Computed values

When monoclinic CsLiH4SO5 (space group Cm) is calculated with PBE0@PBE, the calculated band gap is 6.48 eV.